r²SCAN gives the recoil ejection of SiH from the surface of Si(111), with one H on each top Si atom (kick along the outward normal to the group SiH as a whole, which has 3 Si-Si bonds to the surface and whose Si lies 1.50 Å below the highest atom, 1.15 nm² cell at 0 K) (remark: Bader's method divides the host's own bonds unreliably) a Bader charge on the kicked Si atom before the kick of 0.66 e and an average net atomic charge (Bader) per Si atom bonded to it before the recoil is applied of -0.03 e.